Computed values

With PET-MAD-S 1.6 (machine-learned potential), we obtain for Au at the Cu position (site 3 of 3) in ScHf2Cu9 (No. 12) (sublattice concentration 1/27) a substitution energy of -0.30 eV. Calculations on the CsLiCdO2 (010) surface (No. 2) (d_slab = 16.9 Å) with DFT-PBEsol yield an electron affinity of 2.38 eV. With DFT-PBEsol, we obtain for Br at the S position (site 1 of 2) in Pb5S3Se2 (No. 12) (sublattice concentration 1/9) a lattice constant a of 13.94 Å, a lattice constant b of 4.257 Å, a lattice constant c of 10.54 Å, a mean distance from the doped site to its 6 nearest neighbours of 3.181 Å and a change in volume per atom of 1.534 %. Calculations on the Mg2HgZnTe4 (11-20) surface (No. 156) (d_slab = 4.5 Å) with DFT (r2SCAN) yield an electron affinity of 3.18 eV.